Calculated properties

Zr2SiAs3 [#31] was studied in DFT-r2SCAN, where its heat of formation equals -0.91 eV per atom.